Computed values

the gas-phase dissociative ionization e⁻ + BEt → B + C2H5⁺ + 2 e⁻ was studied in ωB97M-V//ωB97X-D3(BJ) (remark: not checked against measurements), where its E$_{th}$ (thermochemical, 0 K) equals 11.83 eV.

Cl-atom loss on electron ionization of gaseous SiCl(OH)$_2$ (products: Si(OH)$_2$⁺ + Cl + 2 e⁻) was studied in PBE0-D3(BJ)//ωB97X-D3(BJ) (remark: not checked against measurements), where its E$_{th}$ (thermochemical, 0 K) equals 11.83 eV.

the gas-phase dissociative electron attachment e⁻ + Mo(NtBu)2Me2 → Mo(NtBu)Me2⁻ + NtBu was studied in B2GP-PLYP-D3(BJ)//ωB97X-D3(BJ) (remark: not checked against measurements; a ground state's spin is unsure), where its E$_{th}$ (thermochemical, 0 K) equals 4.91 eV.

Within PBE0-D3(BJ)//ωB97X-D3(BJ), the gas-phase ion-pair formation e⁻ + SbEt3 → SbEt2⁻ + C2H5⁺ + e⁻ (remark: not checked against measurements) is found to have an E$_{th}$ (thermochemical, 0 K) of 9.54 eV.

Within r2SCAN-D4//ωB97X-D3(BJ), the F-loss channel forming TiHF$_2$⁻ in DEA to gaseous TiHF$_3$ (remark: not checked against measurements) is found to have an E$_{th}$ (thermochemical, 0 K) of 5.16 eV.

the gas-phase dissociative ionization e⁻ + InMe(PH3) → In(PH3) + CH3⁺ + 2 e⁻ was studied in CCSD(T)//ωB97X-D3(BJ) (remark: not checked against measurements), where its E$_{th}$ (thermochemical, 0 K) equals 12.10 eV.

the gas-phase dissociative electron attachment e⁻ + RuCl3 → RuCl2 + Cl⁻ was studied in ωB97M-V//ωB97X-D3(BJ) (remark: not checked against measurements), where its E$_{th}$ (thermochemical, 0 K) equals -1.29 eV.

electron-impact ion-pair formation from gas-phase TaI$_2$ giving TaI⁺ and I⁻ was studied in PBE0-D3(BJ)//ωB97X-D3(BJ) (remark: not checked against measurements; a ground state's spin is unsure), where its E$_{th}$ (thermochemical, 0 K) equals 7.93 eV.

the gas-phase dissociative ionization e⁻ + SiCl2(NEtMe) → SiCl2 + NEtMe⁺ (rearranged) + 2 e⁻ was studied in ωB97M-V//ωB97X-D3(BJ) (remark: not checked against measurements), where its E$_{th}$ (thermochemical, 0 K) equals 7.28 eV.

Within ωB97M-V//ωB97X-D3(BJ), the gas-phase dissociative ionization e⁻ + HfCl(NMe2)2 → HfCl(NMe2)⁺ + NMe2 + 2 e⁻ (remark: not checked against measurements) is found to have an E$_{th}$ (thermochemical, 0 K) of 10.43 eV.

Within CCSD(T)//ωB97X-D3(BJ), the gas-phase dissociative ionization e⁻ + Y(vinyl)Cl2 → Y(vinyl)Cl + Cl⁺ + 2 e⁻ (remark: not checked against measurements) is found to have an E$_{th}$ (thermochemical, 0 K) of 18.26 eV.

the gas-phase ion-pair formation e⁻ + SiHMe2 → SiMe2⁺ + H⁻ + e⁻ was studied in PBE0-D3(BJ)//ωB97X-D3(BJ) (remark: not checked against measurements), where its E$_{th}$ (thermochemical, 0 K) equals 9.87 eV.